Computed values

SrMgAu2In2 in P-3m1; SevenNet-0 (machine-learned potential); lowest optical phonon frequency at Γ (imaginary shown as negative) 29.10 cm-1
Cs2MgGeCl6 in Fm-3m; PBEsol; lowest optical phonon frequency at Γ (imaginary shown as negative) 46.75 cm-1; relative permittivity εr (electronic contribution, averaged over directions) 3.640; isotropically averaged refractive index n(λ → ∞) 1.908; extraordinary minus ordinary refractive index 0.000
ordered RbLaS0.5Se1.5 in P3m1; PBEsol; lowest optical phonon frequency at Γ (imaginary shown as negative) 32.70 cm-1; relative permittivity εr (electronic contribution, averaged over directions) 5.249; isotropically averaged refractive index n(λ → ∞) 2.291; extraordinary minus ordinary refractive index -0.290
Zn2NiSi in P63/mmc; MACE-MPA-0 (machine-learned potential); lowest optical phonon frequency at Γ (imaginary shown as negative) 83.42 cm-1
beta-V2O5 in P21/m, -2.4% biaxial strain in the (001) plane; r²SCAN+D3(BJ); lowest optical phonon frequency at Γ (imaginary shown as negative) 101.7 cm-1
NdFe2Si2 in I4/mmm; SevenNet-l3i5 (machine-learned potential); lowest optical phonon frequency at Γ (imaginary shown as negative) 123.1 cm-1
NiZnSi in P42/mmc; PBEsol; lowest optical phonon frequency at Γ (imaginary shown as negative) -38.78 cm-1
SbSO in I4/mmm, +2% [110] uniaxial strain, lateral dimensions fixed; PBEsol; lowest optical phonon frequency at Γ (imaginary shown as negative) -78.80 cm-1
WRuAg2 in Cmcm; PET-MAD-S 1.6 (machine-learned potential); lowest optical phonon frequency at Γ (imaginary shown as negative) -69.83 cm-1
SrNi4O8 in R-3m; r2SCAN; lowest optical phonon frequency at Γ (imaginary shown as negative) 91.86 cm-1
21R-SiC, +3.6% axial strain in the [1-100] direction; PBEsol; lowest optical phonon frequency at Γ (imaginary shown as negative) 120.5 cm-1; relative permittivity εr (electronic contribution, averaged over directions) 7.265; isotropically averaged refractive index n(λ → ∞) 2.695; vs experimental value: unstrained SiC (wurtzite, P63mc): refractive index = 2.648 (at 589.5 nm); unstrained SiC (α): electronic permittivity = 6.7 (from n squared)
CsKSe in F-43m; PBEsol; lowest optical phonon frequency at Γ (imaginary shown as negative) 85.14 cm-1; direction-averaged lattice contribution to the thermal conductivity at room temperature 0.728 W/(m K); κl,avg (300 K, no isotope scattering) 0.728 W/(m K); relative permittivity εr (electronic contribution, averaged over directions) 3.530; isotropically averaged refractive index n(λ → ∞) 1.879; extraordinary minus ordinary refractive index 0.000
AlB2-type TiB2 in P6/mmm; LDA; lowest optical phonon frequency at Γ (imaginary shown as negative) 535.6 cm-1
ZrTaRu2 in Fm-3m; HISS; lowest optical phonon frequency at Γ (imaginary shown as negative) 154.8 cm-1
Li2CrOBr5 in Cm; PBEsol; lowest optical phonon frequency at Γ (imaginary shown as negative) 14.58 cm-1
RbKTl2Ag4Te4 in C2/m; r2SCAN; lowest optical phonon frequency at Γ (imaginary shown as negative) 29.03 cm-1
B1 CrC, biaxial ε∥ = -1.6%, (110) plane; HSE06; lowest optical phonon frequency at Γ (imaginary shown as negative) 355.1 cm-1
Ga2Al4N5P in P3m1, biaxial ε∥ = +1.5%, (11-20) plane; r2SCAN; lowest optical phonon frequency at Γ (imaginary shown as negative) 75.06 cm-1
ordered Cd0.8Hg0.2O in I4/m; MACE-MPA-0 (machine-learned potential); lowest optical phonon frequency at Γ (imaginary shown as negative) 74.68 cm-1
PO2 in Im-3; HSE06+D3(BJ); lowest optical phonon frequency at Γ (imaginary shown as negative) 58.22 cm-1
orthorhombic PtSi in Pnma, biaxial ε∥ = +3%, (100) plane; HISS; lowest optical phonon frequency at Γ (imaginary shown as negative) -34.86 cm-1
TiGeAs in I4mm; HSE06; lowest optical phonon frequency at Γ (imaginary shown as negative) 131.4 cm-1
ZnGa2SnN4 in I-4; PET-OMAD-S (machine-learned potential); lowest optical phonon frequency at Γ (imaginary shown as negative) 151.5 cm-1
AuGaSn in F-43m; PET-OMAD-S (machine-learned potential); lowest optical phonon frequency at Γ (imaginary shown as negative) 113.4 cm-1